Relaxed structures from a DFT study of these cases:
- MoF6 adsorbed on a full inhibitor layer of trimethoxy(propyl)silane (bound by Si(nPr)(OMe)3 → SiC5H13O2* + CH2O* + ½ H2; 2.0 per nm²) on bare Mo(110)
- the reaction MoF6 → MoF4* + F* + F* at a full inhibitor layer of trimethoxy(propyl)silane (bound by Si(nPr)(OMe)3 → SiC5H13O2* + CH2O* + ½ H2; 2.0 per nm²) on bare Mo(110)
- the reaction MoF6 → MoF6* (between the inhibitors) at a full inhibitor layer of trimethoxy(propyl)silane (bound by Si(nPr)(OMe)3 → SiC5H13O2* + CH2O* + ½ H2; 2.0 per nm²) on bare Mo(110)
- MoF6 adsorbed on a full inhibitor layer of trimethoxy(propyl)silane (bound by Si(nPr)(OMe)3 → SiC5H13O2* + CH2O* + ½ H2; 2.0 per nm²), less one molecule per cell, on bare Mo(110)
- the reaction MoF6 → MoF4* + F* + F* at a full inhibitor layer of trimethoxy(propyl)silane (bound by Si(nPr)(OMe)3 → SiC5H13O2* + CH2O* + ½ H2; 2.0 per nm²), less one molecule per cell, on bare Mo(110)

They can include metastable forms and reference structures, such as a clean host or a free molecule. Learned potentials proposed many of the starting structures, and made any amorphous part.

A slab (C12F6H30Mo89O6Si2), relaxed in r2SCAN+rVV10 with the first 44 atoms held:
145
Lattice="12.9631 0 0 -6.1003 11.8623 0 0 0 25" pbc="T T F"
Mo 6.482 0 6
Mo 9.15 0.539 6
Mo 11.819 1.078 6
Mo 1.525 1.618 6
Mo 4.194 2.157 6
Mo 6.863 2.696 6
Mo 9.532 3.235 6
Mo -0.762 3.774 6
Mo 1.906 4.314 6
Mo 4.575 4.853 6
Mo 7.244 5.392 6
Mo -3.05 5.931 6
Mo -0.381 6.47 6
Mo 2.288 7.01 6
Mo 4.957 7.549 6
Mo 7.625 8.088 6
Mo -2.669 8.627 6
Mo 0 9.166 6
Mo 2.669 9.706 6
Mo 5.338 10.245 6
Mo -4.957 10.784 6
Mo -2.288 11.323 6
Mo 0 0 8.223
Mo 2.669 0.539 8.223
Mo 5.338 1.078 8.223
Mo 8.007 1.618 8.223
Mo 10.676 2.157 8.223
Mo 0.381 2.696 8.223
Mo 3.05 3.235 8.223
Mo 5.719 3.774 8.223
Mo 8.388 4.314 8.223
Mo -1.906 4.853 8.223
Mo 0.763 5.392 8.223
Mo 3.431 5.931 8.223
Mo 6.1 6.47 8.223
Mo 8.769 7.01 8.223
Mo -1.525 7.549 8.223
Mo 1.144 8.088 8.223
Mo 3.813 8.627 8.223
Mo 6.482 9.166 8.223
Mo -3.813 9.706 8.223
Mo -1.144 10.245 8.223
Mo 1.525 10.784 8.223
Mo 4.194 11.323 8.223
Mo 4.204 2.168 10.406
Mo 7.222 5.418 10.45
Mo 9.895 5.92 10.448
Mo -0.407 6.482 10.419
Mo 2.281 6.985 10.445
Mo -2.66 8.622 10.429
Mo 2.684 9.674 10.432
Mo -2.287 11.326 10.43
Mo 0.419 11.855 10.441
Mo 9.16 0.549 10.509
Mo 11.829 1.078 10.498
Mo 1.511 1.595 10.477
Mo 6.887 2.714 10.465
Mo 9.55 3.233 10.496
Mo -0.768 3.751 10.48
Mo 1.896 4.308 10.452
Mo 4.566 4.848 10.461
Mo 4.941 7.554 10.465
Mo 7.655 8.102 10.466
Mo 0.017 9.195 10.455
Mo 5.345 10.272 10.455
Mo -4.974 10.78 10.478
Mo 5.321 1.115 12.478
Mo -1.506 7.59 12.491
Mo 2.719 0.603 12.575
Mo 0.453 2.76 12.64
Mo 3.063 3.224 12.599
Mo 8.413 4.333 12.622
Mo 0.706 5.427 12.562
Mo 6.044 6.418 12.553
Mo 1.126 8.078 12.59
Mo 3.778 8.6 12.558
Mo -3.696 9.735 12.577
Mo 4.138 11.257 12.554
Mo 7.998 1.637 12.74
Mo 5.776 3.808 12.705
Mo -1.909 4.932 12.66
Mo 3.451 5.903 12.66
Mo 8.712 7.059 12.725
Mo 6.411 9.134 12.665
Mo -1.084 10.247 12.677
Mo 1.548 10.781 12.687
Mo 10.687 2.231 12.767
Mo -5.956 11.793 12.782
F 11.26 0.402 14.053
C 1.45 4.17 14.318
O 2.851 4.461 14.254
O 0.304 10.523 14.393
C 1.214 9.466 14.471
H 0.925 5.138 14.612
H 0.704 8.468 14.632
Mo 7.935 9.446 14.649
F -3.029 9.994 14.653
Si 5.911 1.806 14.795
F 8.602 7.482 14.791
F 5.971 8.889 14.782
O 5.746 3.506 14.902
Si 9.563 4.209 14.902
O -1.927 5.135 14.893
F -5.513 11.428 14.877
O 7.608 1.584 14.998
O 10.397 2.689 14.967
H 1.23 3.487 15.15
H 3.214 0.622 15.202
H 1.958 9.612 15.259
H -2.195 7.154 15.366
H 9.216 0.474 15.631
H -0.549 6.489 15.565
H 12.034 1.639 15.674
H 5.308 5.342 15.697
C -1.614 6.282 15.684
C 8.228 0.754 15.992
C 11.345 2.406 16.017
C 5.277 4.296 16.002
C 3.495 1.115 16.148
H 3.149 2.151 16.055
H 4.25 4.027 16.246
H 1.528 11.722 16.163
C 5.022 1.074 16.279
H -1.069 3.315 16.274
H 5.339 0.03 16.364
H 7.413 5.982 16.393
C 8.863 4.401 16.645
F 8.038 9.332 16.594
H 8.132 3.588 16.746
H -1.83 6.071 16.734
H 8.322 1.318 16.924
H 10.809 2.038 16.894
H 5.93 4.141 16.861
H 8.929 6.546 16.987
C 8.222 5.721 17.077
H 1.693 0.445 17.153
H 5.338 1.583 17.2
C 2.775 0.414 17.29
H 9.679 4.146 17.338
H -3.044 11.223 17.334
H 3.019 0.878 18.249
C 7.707 5.674 18.51
H 6.968 4.879 18.65
H 7.244 6.622 18.787
H 8.523 5.48 19.212

A slab (C12F6H30Mo89O6Si2, net moment 0.8 μB), relaxed in r2SCAN+rVV10 with the first 44 atoms held:
145
Lattice="12.9631 0 0 -6.1003 11.8623 0 0 0 25" pbc="T T F"
Mo 6.482 0 6
Mo 9.15 0.539 6
Mo 11.819 1.078 6
Mo 1.525 1.618 6
Mo 4.194 2.157 6
Mo 6.863 2.696 6
Mo 9.532 3.235 6
Mo -0.762 3.774 6
Mo 1.906 4.314 6
Mo 4.575 4.853 6
Mo 7.244 5.392 6
Mo -3.05 5.931 6
Mo -0.381 6.47 6
Mo 2.288 7.01 6
Mo 4.957 7.549 6
Mo 7.625 8.088 6
Mo -2.669 8.627 6
Mo 0 9.166 6
Mo 2.669 9.706 6
Mo 5.338 10.245 6
Mo -4.957 10.784 6
Mo -2.288 11.323 6
Mo 0 0 8.223
Mo 2.669 0.539 8.223
Mo 5.338 1.078 8.223
Mo 8.007 1.618 8.223
Mo 10.676 2.157 8.223
Mo 0.381 2.696 8.223
Mo 3.05 3.235 8.223
Mo 5.719 3.774 8.223
Mo 8.388 4.314 8.223
Mo -1.906 4.853 8.223
Mo 0.763 5.392 8.223
Mo 3.431 5.931 8.223
Mo 6.1 6.47 8.223
Mo 8.769 7.01 8.223
Mo -1.525 7.549 8.223
Mo 1.144 8.088 8.223
Mo 3.813 8.627 8.223
Mo 6.482 9.166 8.223
Mo -3.813 9.706 8.223
Mo -1.144 10.245 8.223
Mo 1.525 10.784 8.223
Mo 4.194 11.323 8.223
Mo 4.204 2.167 10.407
Mo 9.897 5.919 10.444
Mo -0.406 6.481 10.418
Mo 2.281 6.986 10.445
Mo -2.657 8.625 10.428
Mo 2.682 9.674 10.431
Mo -2.287 11.326 10.432
Mo 0.418 11.854 10.442
Mo 9.159 0.548 10.511
Mo 11.827 1.077 10.496
Mo 1.51 1.594 10.477
Mo 6.886 2.713 10.464
Mo 9.55 3.233 10.497
Mo -0.767 3.75 10.477
Mo 1.898 4.307 10.452
Mo 4.567 4.849 10.462
Mo 7.223 5.42 10.45
Mo 4.941 7.554 10.466
Mo 7.653 8.104 10.467
Mo 0.017 9.195 10.456
Mo 5.342 10.271 10.461
Mo -4.973 10.78 10.479
Mo 5.318 1.114 12.481
Mo -1.504 7.583 12.491
Mo 2.713 0.595 12.576
Mo 0.448 2.756 12.641
Mo 3.061 3.22 12.599
Mo 8.411 4.334 12.62
Mo 0.708 5.422 12.559
Mo 6.05 6.424 12.554
Mo 1.126 8.079 12.59
Mo 3.78 8.597 12.557
Mo -3.703 9.72 12.566
Mo 4.131 11.258 12.558
Mo 7.993 1.64 12.74
Mo 5.774 3.809 12.703
Mo -1.908 4.929 12.658
Mo 3.454 5.905 12.661
Mo 8.728 7.061 12.723
Mo 6.413 9.142 12.661
Mo -1.089 10.25 12.68
Mo 1.546 10.779 12.688
Mo 10.691 2.233 12.763
Mo -5.966 11.799 12.784
F 11.25 0.396 14.06
C 1.451 4.167 14.315
O 2.851 4.459 14.253
O 0.303 10.523 14.395
C 1.21 9.464 14.473
H 0.923 5.136 14.606
H 0.698 8.467 14.632
F -3.016 10.023 14.636
Mo 7.949 9.456 14.701
Si 5.909 1.82 14.795
F 8.605 7.48 14.792
F 5.998 8.845 14.777
O 5.747 3.52 14.901
Si 9.562 4.212 14.899
O -1.925 5.134 14.89
F -5.507 11.441 14.881
O 7.606 1.599 14.998
O 10.396 2.692 14.966
H 1.23 3.486 15.148
H 3.215 0.624 15.214
H -2.176 7.159 15.348
H 1.954 9.608 15.261
H 9.216 0.502 15.639
H -0.541 6.476 15.575
H 12.016 1.626 15.684
H 5.286 5.355 15.686
C -1.609 6.282 15.68
C 8.223 0.772 15.995
H 3.148 2.163 16.049
C 11.342 2.412 16.016
C 5.269 4.31 15.997
C 3.497 1.128 16.153
H 4.247 4.03 16.244
H 1.53 11.735 16.159
C 5.024 1.092 16.282
H -1.054 3.314 16.254
H 5.345 0.049 16.374
H 7.407 5.984 16.395
C 8.863 4.407 16.642
F 8.067 9.345 16.639
H 8.133 3.593 16.745
H -1.843 6.08 16.728
H 8.308 1.334 16.928
H 10.805 2.07 16.903
H 5.925 4.168 16.855
H 8.926 6.552 16.981
C 8.221 5.727 17.075
H 1.697 0.472 17.169
H 5.34 1.607 17.2
C 2.779 0.44 17.304
H 9.68 4.154 17.334
H -3.041 11.249 17.358
H 3.027 0.913 18.258
C 7.715 5.677 18.511
H 6.982 4.878 18.658
H 7.247 6.623 18.791
H 8.536 5.49 19.208
